With hybrid DFT (HSE06), we obtain for an In_Pd× center (site 3 of 3) in Sn3InPd4Ba2 (space group P-4m2, No. 115) (30-atom simulation cell, with respect to the elemental phases) (remark: doubtful: it includes the strain energy of another functional's geometry) a formation energy of 0.86 eV. Calculations on a Te_Sb center in SnRb2Sb2 (space group C2/c, No. 15) (1 in every 12 substituted) with DFT (PBEsol) (remark: doubtful: the moment doesn't fit the electron count, so bands are partly filled on this k-mesh) yield a net spin moment of the cell of 0.815 μB and a largest spin moment on one atom of 0.067 μB. With SevenNet-l3i5 (machine-learned potential), we obtain for a S_As center (next to 1 Al and 3 Ga) in Al5GaAs3Sb3 (space group P3m1, No. 156) (1 in every 12 substituted) a substitution energy of -0.21 eV. Calculations on InRuSc2 (space group P4/mmm, No. 123) with PET-OMat-S (machine-learned potential) yield a formation energy of -0.58 eV/atom.